[PBEsol on r2SCAN+rVV10 geometries] a free-standing (100) film of 4 cation layers cut from tetragonal (P42/nmc) HfO2, indexed on a 3.6 × 3.6 × 5.2 Å cell, bare (remark: not checked against measurements): energy of the parent bulk crystal relative to the bulk monoclinic (P21/c) phase = 134.8 meV per cation
[r2SCAN+rVV10] polar o-phase (Pca21) ZrO₂ (101) film with 8 layers of metal ions and vacuum on both sides, polar axis [001], H₂O-covered surfaces (3 H₂O/37 Å² each) (remark: not checked against measurements): energy of the parent bulk crystal relative to the bulk monoclinic (P21/c) phase = 34.8 meV per cation
[HSE06 on r2SCAN+rVV10 geometries] M-phase (P21/c) Hf₀.₅Zr₀.₅O₂ (001) film with 2 layers of metal ions and vacuum on both sides, ordered in alternate Hf and Zr planes, lattice relaxed in the film plane, areas from the initial cut, zero adsorbate coverage (remark: not checked against measurements): energy of the parent bulk crystal relative to the bulk monoclinic (P21/c) phase = 0.1 meV per cation